monoclinic Mo₆Li₂P₃Cl₃ [Pm], two-dimensional structure, 1 layer by LDA (remark: doubtful: it includes the strain energy of another functional's geometry) -> formation energy -0.45 eV per atom
tetragonal AgTi₂ [I4/mmm], (001) surface plane, 17.8 Å film by PBE+rVV10L -> work function 4.16 eV
SnGe [R-3m], (0001) surface, 14.4 Å film, hydrogen-capped by PBE -> work function 4.58 eV
cubic SiS₂ [Pa-3] by HSE06 -> calculated smallest direct gap 0.169 eV
B2NP [P3m1] by HSE06 -> calculated band gap 1.20 eV
hexagonal FeCo [P-6m2], (11-20) surface plane, 7.4 Å film by r2SCAN (remark: doubtful) -> density of states within about 0.2 eV of the Fermi level 2.322 states/eV per atom
hcp Al [P6₃/mmc], (10-10) surface plane, 14.8 Å film by SevenNet-l3i5 (machine-learned potential) -> surface energy 0.67 J/m²; vs experimental value: Al (Fm-3m): mean surface energy 0.98 J/m² (crystal-vapor)
TaN, (10-10) thin film, about 7 Å thick, with Ru for the outermost Ta by LDA -> work function 4.94 eV
rhombohedral InScO₃ [R32], neutral V_{In} center, 40-atom cell, from the pure elements by LDA (remark: doubtful: it includes the strain energy of another functional's geometry) -> formation energy 8.68 eV
tetragonal ZnBeO₂ [I-42d], (110) surface plane, 9.0 Å film by SCAN -> electron affinity 3.39 eV
trigonal Al₃P₂As [P3m1], (11-20) surface plane, 9.9 Å film by r2SCAN -> ionization energy 5.83 eV
bcc Mo, (001) surface plane, 15.8 Å film by PBEsol (remark: doubtful: it includes the strain energy of another functional's geometry) -> surface energy 3.59 J/m²; vs experimental value: Mo (Im-3m): mean surface energy 2.6 J/m²
tetragonal TaTiC₂ [P4/mmm], (110) surface plane, 8.8 Å film by LDA -> density of states within about 0.2 eV of the Fermi level 0.229 states/eV per atom
tetragonal In₃P₂Sb [I-4m2], neutral Sb_{P} center, 30-atom cell, from the pure elements by PBEsol -> formation energy 0.31 eV
LiAlO2 [Pna21], Cd substituting for Li, 1 in 8 by PBEsol -> calculated widest gap near the Fermi level 3.458 eV, calculated gap between filled and empty levels 0.000 eV
La2CdSnO6 [P21/c], (001) surface, 9.0 Å film by PBE0@PBE -> calculated smallest direct gap 4.011 eV
C54 TiGe₂ by revPBE -> calculated band gap 0.00 eV; vs experimental value: band gap 0 eV (metallic, no gap)
Pt3S2Se4 [P-3m1], In substituting for Pt (next to 6 Se), 1 in 12 by PBE+D3(BJ) -> substitution energy 0.08 eV
trigonal TiZrHfN₃ [P3m1], Sn_{Hf} center, 1 in 4 by LDA -> density of states within about 0.4 eV of the Fermi level 0.358 states/eV per atom
SnHfS₂Se₂, Sb_{Sn} center in a sheet, 16.7% Sb by PW91 (remark: doubtful) -> density of states within about 0.4 eV of the Fermi level 0.143 states/eV per atom
monoclinic ordered In₀.₄Ga₀.₄Al₀.₂As [Cm], neutral V_{Ga} center (site 2 of 2), 30-atom cell by PBEsol -> mean outward shift of the defect site's first shell of neighbours -0.342 Å, largest shift of a host atom 0.846 Å
LiNbO3-type TaLiO₃, neutral Liᵢ center, 40-atom cell, from the pure elements by MACE-MPA-0+D3(BJ) (machine-learned potential) -> formation energy -0.72 eV
monoclinic NbTaO₅ [P2/m], N_{O} center (next to 2 Nb), 1 in 20 by r2SCAN -> net spin moment of the cell 1 μB, largest spin moment on one atom 0.536 μB
TiTaCN [R3m], (11-20) surface, 9.2 Å film by optB86b-vdW -> work function 3.84 eV
monoclinic CuAg₂IrCo₈ [Pm] by PBEsol -> magnetic moment 1.10 μB per atom
monoclinic ordered Ga₀.₈Al₀.₂As₀.₆P₀.₂Sb₀.₂ [Cm] by PBE+D3(BJ) (remark: doubtful: it includes the strain energy of another functional's geometry) -> formation energy -0.29 eV per atom
tetragonal Al₈Ni₄Co₃Rh [P4/mmm], Cd_{Al} center (site 1 of 4), 12.5% Cd by PBE -> density of states within about 0.4 eV of the Fermi level 0.504 states/eV per atom
FeCo3 [Pm-3m], (111) surface, 6.0 Å film by PBEsol -> work function 5.14 eV
La2BiO2 [I4/mmm], neutral La vacancy, 25-atom cell by PBE (remark: doubtful: the average over energy may be far from the value at the Fermi level itself, and can even change the other way) -> density of states within about 0.4 eV of the Fermi level 0.290 states/eV per atom
orthorhombic Co₃B [Pnma], (100) surface plane, 7.6 Å film by PBEsol -> surface energy 3.23 J/m²
monoclinic Ag₂Li [P2/m] by MACE-MPA-0 (machine-learned potential) -> lowest optical phonon at the zone centre (negative if imaginary) 39.63 cm⁻¹
Zr3RuW2Si3 [Amm2] by PBE -> formation energy -0.70 eV per atom